Simulation summary

formula & space group & system & functional & remark & result & lab value \\
\hline
Ba$_3$(AsO$_4$)$_2$ & R-3m & - & HSE06 & - & calculated band gap E$_g$ 6.4 eV & - \\
TiFeNi6 & Fm-3m & double counting: fixed, bands: r2scan, kelvin: 600 & r2SCAN+DMFT at 600 K with a fixed double counting, paramagnetic, with an assumed rate for phonons & sensitive to the assumed scattering & thermopower at 600 K from DMFT 30.8 μV/K & - \\
Sr2ZnSbP & Cmc21 & - & an independent-particle absorption spectrum (r2SCAN+rVV10, shifted to G0W0's gap) & - & static birefringence Δn (IPA) 0.223; spread in the absorption edge across light polarizations 0.32 eV; long-wavelength refractive index (IPA) 2.84; electronic contribution to the relative permittivity at the independent-particle level 8.06; calculated absorption onset relative to the band gap 1.29 eV & - \\
ZrNF & P2$_1$/c & - & HSE06 & - & 300 K lattice thermal conductivity (LTC) along a from the Peierls–Boltzmann equation using HSE06 3.64 W m-1 K-1; lattice contribution to the thermal conductivity along b at 300 K (Boltzmann transport, HSE06 hybrid functional) 6.55 W m-1 K-1; lattice part of the thermal conductivity parallel to c at 300 K (Boltzmann transport theory, HSE06 hybrid DFT) 7.96 W m-1 K-1; thermal-conductivity-weighted median phonon mean free path at 300 K from HSE06 BTE calculations 5.3 nm; Tr(κ$_L$)/3 of the isotope-pure crystal at 300 K from the phonon Boltzmann equation with HSE06 6.10 W m-1 K-1; four-phonon scattering fraction for heat-carrying phonons at 300 K (BTE, HSE06) 8.3 % & - \\
RhZn$_6$ & C2/c & - & vdW-DF-cx & - & formation energy -0.2 eV/atom & - \\
Ca$_3$Cu$_4$Zn$_4$ & I-43m & - & r2SCAN & - & formation energy -0.2 eV/atom & - \\
Na3NdBr6 & R3 & - & r2SCAN+rVV10 & - & crystallographic density D$_x$ 3.72 g/cm3; energy above the convex hull of competing phases 35 meV atom⁻¹ & - \\
Ag$_2$CdZn$_3$Ga$_2$S$_8$ & P1 & - & Boltzmann equation in the hybrid HSE06 & - & κ$_C$/(κ$_P$ + κ$_C$) at 300 K (phonon BTE, HSE06) 3.20 %; HSE06 anisotropy ratio (max/min) of the lattice thermal conductivity at 300 K 1.09; phonon thermal conductivity κ$_{ph}$ at 300 K in the direction of poorest heat conduction, calculated with HSE06 3.72 W m-1 K-1; mode-averaged phonon linewidth normalized by frequency at 300 K with the HSE06 hybrid functional 2.1 %; average κ$_L$ at 300 K (HSE06, BTE) 3.90 W m-1 K-1 & - \\
mayenite electride (Ca$_6$Al$_7$O$_{16}$) & - & - & r2SCAN & - & formation energy -3.3 eV/atom & - \\
NiWO$_4$ & P2/c & - & r2SCAN+U, with HSE06's ε∞ & - & highest Γ-point phonon frequency including LO–TO splitting 902 1/cm; largest principal refractive index 2.30 & - \\
Sc4Ni3Al16 & P4/mmm & (001) surface, no spin & r2SCAN & - & specific surface energy 1.3 J m⁻² & - \\
Pd7Ga & Fm-3m & - & isotropic Eliashberg theory in r2SCAN & - & superconducting critical temperature T$_c$ (isotropic Migdal–Eliashberg, r2SCAN, with any spin–orbit coupling correction) 0.0 K & - \\
Sr$_3$Ag$_4$Ga$_4$ & Immm & - & r2SCAN & - & V/N 24 Å^3/atom & - \\
Cu2Al2TeSe3 & C2 & - & r2SCANh & - & calculated min. direct gap 2.07 eV; calculated fundamental gap including spin–orbit effects 2.02 eV; crystallographic density D$_x$ 4.93 g/cm3; energy above the convex hull of competing phases 16 meV atom⁻¹ & - \\
Sc$_3$AsTe$_2$ & C2/m & - & r2SCAN+rVV10 & - & crystallographic density D$_x$ 5.45 g/cm3; energy above the convex hull of competing phases 41 meV atom⁻¹; cohesive energy (E$_{coh}$) 4.89 eV/atom; N(E$_F$) 0.56 per eV per atom & - \\
Zn$_2$OSe(1 0 2) slab & I-42d & - & r2SCAN & - & specific surface energy 0.5 J m⁻² & - \\
RbCuBr$_2$ & C2/c & - & r2SCAN+rVV10 & - & formation energy -1.2 eV/atom & - \\
Sb$_2$Te$_3$ & C2/m & - & optB86b-vdW & - & crystallographic density D$_x$ 6.43 g/cm3; energy above the convex hull of competing phases 41 meV atom⁻¹; N(E$_F$) 0.01 per eV per atom & Sb2Te3 (R-3m): density 6.49 g/cm³ \\
TiV$_2$C$_3$ & P-3m1 & - & PBEsol & - & 300 K nanowire resistivity for a square cross section 8 nm on a side 49.2 μΩ cm & - \\
FeNb3Se6 & P6322 & - & r2SCAN & - & crystallographic density D$_x$ 6.59 g/cm3; energy above the convex hull of competing phases 5 meV atom⁻¹; cohesive energy (E$_{coh}$) 4.84 eV/atom; N(E$_F$) 0.49 per eV per atom & - \\
FeGaAl & I4mm & - & r2SCAN & - & crystallographic density D$_x$ 6.53 g/cm3; energy above the convex hull of competing phases 68 meV atom⁻¹; cohesive energy (E$_{coh}$) 3.82 eV/atom; N(E$_F$) 0.03 per eV per atom & - \\
CsNdHgSe3 & Cmcm & - & HSE06 & 4f moments left out & net magnetization 0.0 μB/atom & - \\
Zn$_2$Cr$_5$(PO$_4$)$_6$ & P-1 & - & r2SCAN+U & - & thermal-conductivity-weighted median phonon mean free path Λ$_{50}$ at 300 K (Boltzmann transport, r2SCAN with Hubbard U) 52.9 nm; four-phonon scattering fraction for heat-carrying modes at 300 K from the Boltzmann transport equation with r2SCAN+U 9.0 %; normalised phonon thermal conductivity κ$_{ph}$/κ$_{ph}$,bulk at grain size d = 50 nm and T = 300 K (r2SCAN+U) 55.6 % & - \\
TmTl7 & Fm-3m & - & r2SCAN & - & formation energy -0.1 eV/atom & - \\
LiGa$_3$P$_2$Se$_2$ & P-4m2 & - & r2SCAN & - & net magnetization 0.0 μB/atom & - \\
LiCu5I6 & P3m1 & - & r2SCAN with independent particles and HSE06's gap, where absorption reaches 1 per μm & - & photon energy at which the absorption coefficient reaches 1 μm⁻¹ 3.20 eV & - \\
cinnabar-type HgSe & - & - & HSE06+D3 & - & net magnetization 0.0 μB/atom & - \\
CsIn$_5$S$_8$(2 0 1) slab & C2/m & - & r2SCAN & - & VBM depth below vacuum 5.3 eV & - \\
Cu$_2$MgSiSe$_4$ & Pmn2$_1$ & - & derived from AMSET without the carriers' screening of phonons (r2SCAN's bands fitted to HSE06's, with spin-orbit coupling), and from the phonons' Boltzmann equation (r2SCAN) & - & peak p-type ZT at 900 K with the lattice thermal conductivity scaled from 300 K 0.63 & - \\
Ca$_5$Al$_2$Bi$_6$ & Pbam & - & r2SCAN & - & formation energy -0.8 eV/atom & - \\
Y$_2$MgTe$_4$ & Fd-3m & - & DD-RSH-CAM with spin-orbit coupling & - & calculated band gap E$_g$ 1.3 eV & - \\
A15 Nb$_3$Sn & - & - & r2SCAN, for the best-conducting or the mean polarisation & above a zero of ε1 at 0.97 eV that is too damped to count & lowest plasmon energy for the electric field along the most conductive direction or averaged over directions 20.12 eV & - \\